According to r²SCAN, the (110) surface of BN [F-43m] (3.8 Å film) has a valence band maximum below the vacuum level of 6.45 eV.